Compound  System  Functional  Minimum N–Ga bond length [Å]  Largest bonded N–Ga distance [Å]  d(N–C_ads) [Å]
clean GaN(10-10) surface  surface N atom (bonded to 3 Ga, and to C of the adsorbate; level with the adsorbate-free surface's top heavy atom; one of 2 alike) beside intact adsorbed hexafluorobutadiene, surface concentration Γ = 1.01 nm⁻²  r2SCAN+rVV10  1.92  2.08  1.43